zirconium orthogermanate (Pmn21), -1.5% isotropic strain within the (100) plane | DFT-PBE | calculated bandgap: 1.99 eV
w-boron nitride, uniaxial [1-100] strain of +2% | DFT-r2SCAN | calculated bandgap: 5.72 eV [experiment: unstrained BN (phase not stated): band gap = 5.8 eV (298 K)]
ZrNbCaSrO6 (F-43m) | DFT-PBEsol | calculated bandgap: 0.00 eV
PbCsI2Br (P4/mmm), pressurized to 1 GPa | HSE06@PBE | calculated bandgap: 1.40 eV
ordered Hf0.25Zr0.75O2 (R-3m) | DFT-HSE06 | calculated bandgap: 5.08 eV
AuNaCl2 (P4/mmm), at the lattice parameters of NaAgCl2 | DFT-r2SCAN | calculated bandgap: 0.00 eV
Au2SrSe4 (I41/a) | LAK | calculated bandgap: 0.75 eV
GaAlN2 (P3m1) | HSE06@PBE | calculated bandgap: 4.22 eV
Si6C5Ge (Cm), +2.4% isotropic strain within the (001) plane | PBE+rVV10L | calculated bandgap: 0.00 eV
Ge2MoCrTe6, atomically thin sheet | DFT-PBE | calculated bandgap: 0.25 eV
Sn2Ge2SSe3 (Pm) | rev-vdW-DF2 | calculated bandgap: 0.59 eV
beta-Ge3N4 (P63/m), +1% biaxial strain in the (0001) plane | BLYP | calculated bandgap: 1.44 eV
rock salt calcium monoselenide | DFT-r2SCAN | calculated bandgap: 2.54 eV [experiment: band gap = 3.85 eV (NaCl structure, 2 K, indirect, X-Gamma)]
PbZnO2 (P4mm), pressurized to 3 GPa | PBE0@PBE | calculated bandgap: 3.15 eV
TiWAl (P-6m2), at 5 GPa | DFT-r2SCAN | calculated bandgap: 0.00 eV
MoTaS4 (P-6m2), +3.6% isotropic strain within the (0001) plane | PBE+D3(BJ) | calculated bandgap: 0.00 eV